DFT results

Task: estimate the r²SCAN result for B on Ga's site next to Mn on Ga's site in wurtzite GaN (P63mc) (charge +2, Cs symmetry, local vibrational mode: the highest of 8 found about its light atoms).
Answer: change in harmonic wavenumber when the defect's boron-11 atom is replaced by boron-10 30.9 1/cm